compound; space group; system; functional; remark; result
Nb2W3C2N3; P3m1; -; PBEsol+SOC; -; density of states within about 0.2 eV of the Fermi energy 0.213 states/eV per atom
CdLa₂Zn; Pmm2; -; r2SCAN; -; "density of states within about 0.2 eV of the Fermi energy 1.001 states/eV per atom; ⟨vF⟩ 2.919 10⁵ m/s; directionally averaged bare plasma frequency 3.709 eV; bulk resistivity × MFP, directional mean 15.28 10⁻¹⁶ Ω m²"
AgCoInPd; Pmmm; -; HISS; -; "density of states within about 0.2 eV of the Fermi energy 0.282 states/eV per atom; spin polarization around the Fermi energy -2.13 %; maximum atom-resolved spin moment 2.011 Bohr magnetons"
Bi₂LaLi; P4/nmm; at the lattice parameters of LaPdBi₂; WC; -; density of states within about 0.2 eV of the Fermi energy 0.289 states/eV per atom
AgGaZr; P6̄m2; -; LDA; -; "density of states within about 0.2 eV of the Fermi energy 0.656 states/eV per atom; ⟨vF⟩ 3.931 10⁵ m/s"
Co3Al2Ge2; Immm; +1% biaxial strain in the (100) plane, other dimensions held; LAK; -; density of states within about 0.2 eV of the Fermi energy 0.401 states/eV per atom
Ga₄ScTa₂; I4/mmm; -; SCAN+rVV10; -; density of states within about 0.2 eV of the Fermi energy 0.353 states/eV per atom
Ta₂Ti₄W₃; P3̄m1; -; r2SCAN; doubtful; density of states within about 0.2 eV of the Fermi energy 1.543 states/eV per atom
FeNbF6; Fm-3m; -; MVS; -; "density of states within about 0.2 eV of the Fermi energy 0.609 states/eV per atom; spin polarization around the Fermi energy -100 %; maximum atom-resolved spin moment 3.805 Bohr magnetons"
IrNb₃Ru₂; P4/mmm; -; LDA; -; density of states within about 0.2 eV of the Fermi energy 0.896 states/eV per atom
AgIn₄LaMg; P4/mmm; -; PBEsol; -; density of states within about 0.2 eV of the Fermi energy 0.438 states/eV per atom
GeInN₂Ta₄; P6̄m2; at the lattice parameters of V₄InGeN₂; TPSS; -; density of states within about 0.2 eV of the Fermi energy 0.375 states/eV per atom
K₂O₆RuZr; Fm3̄m; -; TM; doubtful: a missing or small moment may come from starting with too little spin, or none; density of states within about 0.2 eV of the Fermi energy 0.515 states/eV per atom
C15 Cr₂Nb; Fd3̄m; +1% (001) biaxial strain; HSE06; -; "density of states within about 0.2 eV of the Fermi energy 0.569 states/eV per atom; elastic strain energy 0.852 meV per atom; average of the two in-plane principal stresses (tension taken as positive) -0.329 GPa"
Ta5Pt; C2/m; +1.5% biaxial strain in the (100) plane, other dimensions held; optB88-vdW; -; "density of states within about 0.2 eV of the Fermi energy 0.703 states/eV per atom; elastic strain energy 11.60 meV per atom; average of the two in-plane principal stresses (tension taken as positive) 6.569 GPa"
Al₇Co; Fm3̄m; -; PBEsol+SOC; -; density of states within about 0.2 eV of the Fermi energy 0.534 states/eV per atom
1T-TiS2; P-3m1; -; vdW-DF-cx; -; "density of states within about 0.2 eV of the Fermi energy 0.196 states/eV per atom; ⟨vF⟩ 3.157 10⁵ m/s"
rock-salt AsIn; -; -; GAM; -; "density of states within about 0.2 eV of the Fermi energy 0.706 states/eV per atom; ⟨vF⟩ 6.964 10⁵ m/s; directionally averaged bare plasma frequency 6.450 eV; bulk resistivity × MFP, directional mean 9.718 10⁻¹⁶ Ω m²"
AlNiSc₂; P4/mmm; -; MS0; -; "density of states within about 0.2 eV of the Fermi energy 0.543 states/eV per atom; ⟨vF⟩ 4.000 10⁵ m/s"
Pb7Sn3; C2/m; +2% biaxial strain in the (001) plane; HSE06; -; "density of states within about 0.2 eV of the Fermi energy 0.457 states/eV per atom; average of the two in-plane principal stresses (tension taken as positive) 1.470 GPa"
AuCuGe₂Sr; I4̄m2; -; HSE12; -; density of states within about 0.2 eV of the Fermi energy 0.259 states/eV per atom
MoPt3; Pmmn; +1.6% biaxial strain in the (100) plane; LDA; -; "density of states within about 0.2 eV of the Fermi energy 0.747 states/eV per atom; elastic strain energy 12.51 meV per atom; average of the two in-plane principal stresses (tension taken as positive) 8.111 GPa"
Al₃Cr; I4/mmm; -; r2SCAN+SOC; not the ground state; "density of states within about 0.2 eV of the Fermi energy 0.426 states/eV per atom; maximum atom-resolved spin moment 2.493 Bohr magnetons; magnitude of the largest atomic orbital magnetic moment 0.006 Bohr magnetons"
TaMoNiAl; F-43m; -; PBEsol; -; "density of states within about 0.2 eV of the Fermi energy 0.497 states/eV per atom; ⟨vF⟩ 2.448 10⁵ m/s; shear modulus (VRH average) 72.73 GPa; E_VRH 194.5 GPa; elastic stiffness c11 291.9 GPa; elastic stiffness c12 153.1 GPa"